Simulation summary

A neutral vacancy on the Te sublattice in a sheet of PdCr2Te6 (36-atom cell) was studied in HSE06, where its work function Φ equals 5.45 eV.

Within MACE-MPA-0 (machine-learned potential), Cu substituting for Ag (site 2 of 2) in Sc3PdAg3O8 (C2/m) (1 in 6) is found to have an energy of substitution of -0.29 eV.

Hg substituting for Au (5-fold site) in AlZn4Au3Sr2 (C222, No. 21) (1 in 9) was studied in optB88-vdW, where its D(E) averaged from about 0.4 eV below to about 0.4 eV above EF equals 0.446 states/eV per atom.

Within AM05, Cu substituting for Ni in Ni3Mg2As (R-3m, No. 166) (1 in 12) (remark: doubtful: it includes the strain energy of another functional's geometry) is found to have an energy of substitution of 0.52 eV.

Ru substituting for Al in Fe3Al (triiron aluminide) (Fm-3m, No. 225) (1 in 8) was studied in v2-sregTM, where its D(E) averaged from about 0.4 eV below to about 0.4 eV above EF equals 0.932 states/eV per atom, its electron spin polarization in an energy window around EF equals -27.58 %, its net spin magnetic moment per cell equals 50.42 μB and its max. atomic spin moment ms equals 2.337 μB.

Within r²SCAN, Cr5NiS8 (P-1) (remark: not the ground state; doubtful) is found to have a ΔHf of -0.96 eV/atom.

AlInAsSb (Pmmn, No. 59) was studied in LDA, where its D(E) averaged from about 0.2 eV below to about 0.2 eV above EF equals 0.388 states/eV per atom.

Pb substituting for Sb (4-fold site) in Ca2Rh4InSb3 (C222) (1 in 9) was studied in PBEsol, where its energy of substitution equals 0.98 eV.